DFT results

Within DFT (r2SCAN), Ni2CuSi4 (space group No. 166) is found to have a reflectivity at 450 nm of 48 %, a reflectivity at 550 nm of 50 %, a reflectivity at 633 nm of 47 % and a reflectivity at 650 nm of 48 %.
FeRh3 (space group No. 65) was studied in DFT (r2SCAN), where its net spin moment equals 0.00 μ_B/atom.
Within DFT (r2SCAN), LaRh3As (space group No. 107) is found to have a ⟨V_Bader⟩(La) of 20.0 Å³, a ⟨V_Bader⟩(Rh) of 18.4 Å³ and a ⟨V_Bader⟩(As) of 15.9 Å³.
Within r2SCAN+rVV10, PdZrTe2 (space group No. 156) is found to have a minimum palladium–zirconium bond distance d_min of 2.70 Å and a minimum palladium–tellurium bond distance d_min of 2.71 Å.